DFT results

1. Nb2MoAlC2 (space group P63mc): DFT (r2SCAN) density of states within about 0.4 eV of the Fermi level 0.388 states/eV per atom
2. SnSi4Ge2C3 (space group No. 8): DFT (PBEsol) density of states within about 0.4 eV of the Fermi level 0.135 states/eV per atom, highest zone-centre vibration of the computed cell 758.1 cm⁻¹, energy of mixing from SnSi4Ge5 and SnSi4C5 in the Imm2 structure 276.0 meV/atom
3. V2Cr3 (space group No. 139): BEEF-vdW density of states within about 0.4 eV of the Fermi level 0.824 states/eV per atom
4. Ti4NiZn (space group P4/mmm): hybrid DFT (HSE06) density of states within about 0.4 eV of the Fermi level 0.532 states/eV per atom
5. CrRh2Sn (space group No. 139): HSE03 density of states within about 0.4 eV of the Fermi level 0.365 states/eV per atom, largest spin moment on one atom 3.506 μB
6. V8NiPd (space group No. 65): HSE03 density of states within about 0.4 eV of the Fermi level 0.982 states/eV per atom
7. Pd6CuAu2Zn3 (space group No. 65), at 10 gigapascals: vdW-DF2 density of states within about 0.4 eV of the Fermi level 0.274 states/eV per atom
8. HfW2C2 (space group No. 12): SG4 density of states within about 0.4 eV of the Fermi level 0.421 states/eV per atom
9. CoMn (space group No. 221): DFT (PBEsol) density of states within about 0.4 eV of the Fermi level 0.897 states/eV per atom, spin polarisation near the Fermi level 74.48 %, highest zone-centre vibration of the computed cell 319.6 cm⁻¹, largest spin moment on one atom 2.718 μB
10. Ca2Mn2Rh2AsP3 (space group No. 5): r2SCAN+rVV10 density of states within about 0.4 eV of the Fermi level 0.459 states/eV per atom, energy of mixing from CaMnRhP2 and CaMnRhAs2 in the I-4m2 structure 1.652 meV/atom
11. HfZrTi2Ge2Si6 (space group No. 5): rev-vdW-DF2 density of states within about 0.4 eV of the Fermi level 0.361 states/eV per atom
12. Co2Ni3Ru3 (space group No. 71): DFT (r2SCAN) density of states within about 0.4 eV of the Fermi level 1.158 states/eV per atom, spin polarisation near the Fermi level -9.18 %, highest zone-centre vibration of the computed cell 254.9 cm⁻¹, largest spin moment on one atom 1.948 μB
13. Mg2CoZnCu2 (space group No. 12): r2SCAN+rVV10 density of states within about 0.4 eV of the Fermi level 0.569 states/eV per atom, energy of mixing from Mg2CoZn3 and Mg2CoCu3 in the R-3m structure -29.92 meV/atom
14. TiCrRu4Ir2 (space group No. 65): WC density of states within about 0.4 eV of the Fermi level 0.991 states/eV per atom
15. ordered WSi0.75Ge1.25 (space group No. 44), at 10 gigapascals: BEEF-vdW density of states within about 0.4 eV of the Fermi level 0.207 states/eV per atom
16. Sc3RhZn2 (space group No. 123): DFT (PBEsol) density of states within about 0.4 eV of the Fermi level 0.709 states/eV per atom
17. Rh3Pd3Zn3InGa2 (space group No. 35): DFT (r2SCAN) density of states within about 0.4 eV of the Fermi level 0.329 states/eV per atom
18. FeGaGe (space group No. 129): DFT-LDA density of states within about 0.4 eV of the Fermi level 0.603 states/eV per atom
19. EuGe2-type BaSi2: hybrid DFT (HSE06) density of states within about 0.4 eV of the Fermi level 0.210 states/eV per atom
20. Al6MoWCo4 (space group No. 139): revTPSS density of states within about 0.4 eV of the Fermi level 0.570 states/eV per atom, spin polarisation near the Fermi level 16.27 %, largest spin moment on one atom 0.345 μB
21. FeMoAl (space group No. 164): DFT-LDA (remark: not the ground state) density of states within about 0.4 eV of the Fermi level 0.829 states/eV per atom, spin polarisation near the Fermi level 22.80 %, largest spin moment on one atom 1.644 μB
22. Sr2Ir2ZnCd3 (space group No. 6): hybrid DFT (HSE06) density of states within about 0.4 eV of the Fermi level 0.408 states/eV per atom, energy of mixing from SrIrZn2 and SrIrCd2 in the R3m structure 2.139 meV/atom
23. MoCo (space group Pmma): mBEEF density of states within about 0.4 eV of the Fermi level 0.880 states/eV per atom
24. Hf2GeC (space group P4/mmm): MGGAC density of states within about 0.4 eV of the Fermi level 0.149 states/eV per atom
25. LaCuGa3 (space group No. 42): DFT (PBEsol) density of states within about 0.4 eV of the Fermi level 0.320 states/eV per atom
26. Y3PdAg2 (space group No. 12): DFT (PBEsol) density of states within about 0.4 eV of the Fermi level 0.722 states/eV per atom
27. Zr4Mo4Al3Ga (space group No. 38), (001) in-plane biaxial strain of +1.2%: hybrid DFT (HSE06) density of states within about 0.4 eV of the Fermi level 0.416 states/eV per atom, mean in-plane stress, positive in tension 3.737 GPa
28. YLuCo2C2 (space group No. 69): DFT (r2SCAN) density of states within about 0.4 eV of the Fermi level 0.460 states/eV per atom, spin polarisation near the Fermi level -21.87 %, highest zone-centre vibration of the computed cell 851.4 cm⁻¹, largest spin moment on one atom 1.172 μB, energy of mixing from YCoC and LuCoC in the P42/mmc structure 4.984 meV/atom
29. Nb6C2ON3 (space group Cm), +2.4% biaxial strain in the (001) plane: DFT (r2SCAN) density of states within about 0.4 eV of the Fermi level 0.152 states/eV per atom, energy relative to the unstrained cell 22.09 meV/atom, mean in-plane stress, positive in tension 12.24 GPa
30. SrCo3Ga2 (space group No. 191): hybrid DFT (HSE06) density of states within about 0.4 eV of the Fermi level 0.267 states/eV per atom, spin polarisation near the Fermi level 50.98 %, largest spin moment on one atom 1.879 μB
31. Ni6SnPb (space group No. 65): HISS+SOC density of states within about 0.4 eV of the Fermi level 0.371 states/eV per atom, energy of mixing from Ni3Sn and Ni3Pb in the I4/mmm structure 2.526 meV/atom
32. ordered InSb0.75As0.25 (space group No. 221): DFT-LDA density of states within about 0.4 eV of the Fermi level 0.556 states/eV per atom, highest zone-centre vibration of the computed cell 147.5 cm⁻¹